Computed values

A surface Ta atom (bonded to 5 N, and to O of the adsorbate; 0.6 Å below the adsorbate-free surface's top heavy atom; one of 2 alike) beside intact adsorbed HCOOH on distorted form of the adsorbate-free c-TaN(100) surface (coverage 0.65 per nm²) was studied in r2SCAN on r2SCAN+rVV10 geometries (remark: the thin slab distorts; the surface is metastable, as it has a lower form; at best metastable, as a reacted form is lower), where its ground-state q_Bader(Ta) equals 1.78 e, its Bader charge on Ta in the core-hole state, including the charge of the hole equals 1.28 e and its initial-state Ta 4f7/2 CLS range over like atoms (max − min) equals 0.07 eV.